First-principles data

amorphous 1:3:2 indium-gallium-zinc oxide, O atom (bonded to 2 In, 1 Ga and 1 Zn; 3.58 Å from the defect) at interstitial H (charge -1; as a hydroxyl; nearest metals Zn at 2.6 Å, Ga at 2.6 Å, Ga at 2.7 Å, In at 3.3 Å and In at 3.3 Å) / r2SCAN (remark: not checked against measurements; a learned potential made the glass; metals trap two of the electrons, and in HSE06 such forms are almost never as stable as charge +1; without the cell's charged background, about 0.2 eV higher per unit of positive charge; with the core hole its sign may differ) / initial-state O 1s core-level binding energy shift relative to the O average in the defect-free film -0.36 eV / change in the atom's initial-state O 1s binding energy on introducing the defect -0.24 eV